crystal	space group	method	maximum on-site magnetic moment [μB]	saturation magnetic polarisation J<sub>s</sub> [T]	modulus of the electron spin polarization P(E<sub>F</sub>) [%]	min(E<sub>non</sub>-FM) − E<sub>FM</sub> [meV per magnetic atom]
HNiO<sub>2</sub>	#31	r²SCAN	0.96	0.40	100	45